{"formula": "β-Si3N4(0001) with 6.0 Si-H and 6.0 NH per nm²", "case": "Cl atom (bonded to Hf; one of 4 alike) of intact adsorbed HfCl4, surface coverage 0.67 nm⁻²", "xc": "r2SCAN+rVV10", "Cl–Hf bond length [Å]": 2.31, "perpendicular height above the outermost heavy atom of the adsorbate-free substrate [Å]": 2.7}